Computed values

IrGe (space group Pnma, #62)
functional: DFT (r2SCAN)
reflectance at 589 nm: 43.97 %
extinction coefficient at 589 nm: 2.180
refractive index at 193 nm: 2.419
extinction coefficient at 193 nm: 2.539